Simulation summary

## cinnabar (mercury sulfide), at 0.5 GPa
rev-vdW-DF2 results
effective mass of electrons: 0.76 m0
measured: HgS (sphalerite, F-43m) at ambient pressure: electron mass 0.045 m_e

## GaN8ScY6 in P3m1
r²SCAN results
remark: doubtful
effective mass of electrons: 0.53 m0

## C10H10F6IN2P in C2/m
r²SCAN+D3(BJ) results
remark: doubtful
effective mass of electrons: 2.44 m0

## C12H6Te6 in C2/c
PBEsol+D3(BJ) results
effective mass of electrons: 1.34 m0

## BBaS4Y in C2/m
GGA-PBEsol results
effective mass of electrons: 0.62 m0

## Ca5Ni2S12Sr3 in R32, -2.4% biaxial strain in the (11-20) plane, other dimensions held
r²SCAN results
effective mass of electrons: 0.56 m0

## C9H7N5 in P-1
DFT-LDA results
effective mass of electrons: 3.07 m0

## carbon dioxide phase III, at 4 GPa
r²SCAN+D3(BJ) results
effective mass of electrons: 1.24 m0